| Formula | System | Method | H 1s share of the extra electron's orbital in the fragmented anion [%] | Share of the extra electron's orbital in the fragmented anion that lies outside the free atoms' occupied shells [%] | Root-mean-square radius of the extra electron's orbital in the fragmented anion [Å] |
|---|---|---|---|---|---|
| gaseous N2H | name: diazenyl radical | ωB97M-V//ωB97X-D3(BJ) | 85 | 15 | 1.6 |